Computed values

| compound | symmetry | case | method | remark | result | measured |
|---|---|---|---|---|---|---|
| Cd2 Se1 Te2 Zn1(100) surface | Cmc2₁, No. 36 | 13.2 Å film | rMS-RPBEl | - | ionization potential 5.35 eV | - |
| wurtzite CdSe | P6₃mc, No. 186 | vanadium on the Cd site, 1 in 18 | hybrid DFT (HSE06) | doubtful | calculated largest energy gap near the Fermi level 1.343 eV | undoped CdSe (hexagonal, P63mc): band gap = 1.75 eV (293 K) |
| Au3SnBi3 | R-3 | (10-11) surface, 13.6 Å film | PBEsol+D3(BJ) | - | near-Fermi-level density of states (DOS, window half-width ≈ 0.2 eV) 0.403 states/eV per atom | - |
| Zr-Zn-Al-Sn compound Zr₄Zn₆AlSn₅ | Fmmm, No. 69 | - | DFT (r2SCAN) | - | near-Fermi-level density of states (DOS, window half-width ≈ 0.4 eV) 0.408 states/eV per atom | - |
| Hf-Ti-Rh-In compound HfTi₂Rh₄In | C2/m, No. 12 | - | DFT (PBEsol) | - | near-Fermi-level density of states (DOS, window half-width ≈ 0.4 eV) 0.834 states/eV per atom | - |
| calcium niobium oxide Ca₂Nb₃O₈ | C2/m, No. 12 | Bi on the Nb site (site 2 of 2), 1 in 6 | PBEsol+DMFT | - | highest long-lived on-site d-electron moment in the paramagnetic (PM) phase 0.292 μ_B; largest unscreened (instantaneous) d-shell local moment 1.486 μ_B | - |
| strontium lead selenide SrPb₂Se₃ | C2/m, No. 12 | - | hybrid DFT (HSE06) | - | calculated bandgap 1.54 eV | - |
| calcium zinc cadmium silicide Ca₈Zn₃CdSi₄ | Pm-3m, No. 221 | - | DFT (r2SCAN) | - | ΔH_mix relative to Ca₂ZnSi (Fm-3m) and Ca₂CdSi (Fm-3m) 0.751 meV per atom | - |
| La2Pt3NiIn2 | P3m1 | (11-20) surface, 4.6 Å film | DFT (PBEsol) | - | electron work function 3.42 eV | - |
| Ga1 In2 Se1 Te2(100) surface | I4mm, No. 107 | 6.3 Å film | DFT (r2SCAN) | - | near-Fermi-level density of states (DOS, window half-width ≈ 0.2 eV) 0.262 states/eV per atom | - |
| ε-FeSi | P213 | Zn substituting for Fe, 1 in 16 | DFT (r2SCAN) | doubtful: the moment doesn't fit the electron count, so bands are partly filled on this k-mesh | net spin magnetisation per cell 12.32 μ_B; maximum local spin moment 1.689 μ_B | - |
| potassium thallium iron oxide K₂TlFeO₄ | I-4, No. 82 | - | PBEsol0 | not the ground state | net magnetization 0.62 μB per atom | - |
| Ag-Cu compound Ag₂Cu | P4/nmm, No. 129 | (101) slab, 8.2 Å film | DFT-LDA | doubtful: it includes the strain energy of another functional's geometry | surface energy γ 1.41 J m-2 | - |
| IrNiO4 | - | (001) film, about 10 Å thick (on the ordered crystal's own axes), with S for the outermost O | hybrid DFT (HSE06) | doubtful: the cells may be in different spin or electronic states, so their differences needn't come from the stated change | calculated bandgap 0.51 eV | - |
| Nb-Cu-Zn compound Nb₂CuZn₃ | P6₃/mmc, No. 194 | neutral vacancy on the Nb sublattice, 36-atom cell | DFT (r2SCAN) | - | mean outward relaxation of the nearest neighbours around the defect -0.003 Å; maximum host-atom displacement 0.067 Å | - |
| Bi1 P5 Y6 | C2/m, No. 12 | - | DFT (PBEsol) | - | calculated bandgap 0.00 eV | - |
| Ti-Mn compound Ti₃Mn₂ | P4/mmm, No. 123 | Cd on the Mn site (site 1 of 2), 1 in 16 | DFT (PBEsol) | - | energy of substitution 1.08 eV | - |
| V-Pt-Pd compound VPt₆Pd | P4/mmm, No. 123 | - | HSE12s | - | calculated bandgap 0.00 eV | - |
| Cu-Ga-Al compound Cu₇GaAl₄ | P-1, No. 2 | (001) slab, 12.6 Å film | DFT (r2SCAN) | - | near-Fermi-level density of states (DOS, window half-width ≈ 0.2 eV) 0.295 states/eV per atom | - |
| nickel vanadium fluoride NiV₂F₁₂ | P-1, No. 2 | two-dimensional (2D) nanosheet, 1 layer | hybrid DFT (HSE06) | - | EA 6.66 eV | - |
| Sc3Zr3MnBiSb | P-6 | - | MACE-MPA-0 (machine-learned potential) | - | heat of formation -0.48 eV/atom | - |
| P1 S4 Sc1 | - | Sn on the Sc site in a sheet, 1 in 6 | r²SCAN+rVV10 | doubtful: it includes the strain energy of another functional's geometry | energy of substitution 4.96 eV | - |
| SrMgSc2Au4 | R-3m | W substituting for Sc, 1 in 8 | hybrid DFT (HSE06) | - | energy of substitution 4.14 eV | - |
| C1 N7 Zr8 | P4/mmm, No. 123 | neutral O interstitial, 32-atom cell, from the pure elements | hybrid DFT (HSE06) | doubtful: it includes the strain energy of another functional's geometry | E_form -0.21 eV | - |
| Ca-Co-Ga compound Ca₃Co₄Ga₂ | C2/m, No. 12 | (010) slab, 8.2 Å film | hybrid DFT (HSE06) | doubtful: it includes the strain energy of another functional's geometry | surface energy γ 1.09 J m-2 | - |
| platinum nickel germanide Pt₅NiGe₃ | Cm, No. 8 | neutral Pt antisite on the Ge site (next to 1 Ni and 8 Pt), 27-atom cell | DFT (r2SCAN) | doubtful: a reported test of magnetic order or of stability may not show what is said of it | maximum host-atom displacement 1.187 Å | - |
| W-Mo compound W₅Mo₃ | R32, No. 155 | (10-10) slab, 6.1 Å film | hybrid DFT (HSE06) | - | calculated bandgap 0.00 eV | - |
| Zr4PtCu | P4/mmm | neutral Pt-on-Zr antisite (14-fold site), 24-atom cell | DFT (r2SCAN) | - | mean outward relaxation of the nearest neighbours around the defect 0.038 Å; maximum host-atom displacement 0.356 Å | - |
| manganese boride MnB₄ | Pnnm, No. 58 | (010) slab, 13.3 Å film | hybrid DFT (HSE06) | - | calculated bandgap 0.00 eV | - |
| Ti-Rh compound Ti₂Rh | I4/mmm, No. 139 | Ta on the Ti site, 1 in 18 | hybrid DFT (HSE06) | - | near-Fermi-level density of states (DOS, window half-width ≈ 0.4 eV) 0.342 states/eV per atom | - |
| Ni-In-Sn compound Ni₂InSn₂ | - | slab cut parallel to the (100) plane, about 9 Å thick ({100} on the underlying tetragonal axes), with Sb for the outermost Sn | DFT (PBEsol) | - | average nearest-neighbor distance ⟨dNN⟩ 2.583 Å; thickness between the outermost atoms 7.014 Å; first-neighbor distance from a substitutional site to the film's host atoms 2.596 Å | - |
| cesium rubidium telluride CsRbTe₃ | Cmc2₁, No. 36 | - | DFT (PBEsol) | - | ΘD (elastic) 131.4 K | - |